Calculated properties

| compound | symmetry | theory | remark | result |
|---|---|---|---|---|
| ordered PtIn₀.₅Ga₀.₅ | P4/mmm | r²SCAN | doubtful | average band velocity magnitude at EF 7.606 10⁵ m/s |
| ordered Ba₀.₅Ca₀.₅ | P4/mmm | BLYP | - | mean density of states in a window of roughly ±0.2 eV centred on EF 1.486 states/eV per atom; average band velocity magnitude at EF 2.757 10⁵ m/s; directionally averaged bare plasma frequency 2.656 eV; in-plane Drude plasma frequency 2.647 eV; ωp ∥ c 2.672 eV; (ρλ)_avg over directions 20.62 10⁻¹⁶ Ω m² |